CsLaTe2(11-20) surface (R3m, no. 160), t_film = 11.7 Å by HISS -> ionization potential (IP) 4.69 eV
CsHg2GaSe4, (001)-oriented film, ≈9-Å-thick layer with the outermost Hg substituted by Zn, indices in the ordered crystal's lattice basis by r2SCAN -> ionization potential (IP) 5.90 eV
SiSbTe3 (R-3, no. 148), nanosheet, 1L by LDA -> ionization potential (IP) 5.22 eV
HfNH(110) surface (F-43m, no. 216), t_film = 7.0 Å by sX-LDA -> ionization potential (IP) 5.05 eV
MgCdHgS3, (010)-oriented film, film thickness ca. 8 Å, Miller indices {100} in the underlying tetragonal lattice, Te substitution at the outermost S positions by WC -> ionization potential (IP) 4.76 eV
RbBiF6(11-20) surface (R-3, no. 148), t_film = 15.7 Å by HSE06 -> ionization potential (IP) 11.41 eV
InGa3N2As2(010) surface (Cm, no. 8), t_film = 7.2 Å by LDA -> ionization potential (IP) 5.00 eV
Mg2SiO4(010) surface (Fddd, no. 70), t_film = 11.6 Å by LDA -> ionization potential (IP) 7.60 eV
CaTl2Br4(100) surface (C2/m, no. 12), t_film = 18.3 Å by r2SCAN-L -> ionization potential (IP) 6.22 eV
BaCu2Se2 (P-3m1), (11-20) surface, 8.3 Å film by HSE06 -> ionization potential (IP) 4.00 eV
MgCdZn2Te4(11-20) surface (R3m, no. 160), t_film = 8.8 Å by r2SCAN+D3(BJ)-ATM -> ionization potential (IP) 5.65 eV
NaLuSe2(11-20) surface (R-3m, no. 166), t_film = 6.0 Å by LDA -> ionization potential (IP) 4.75 eV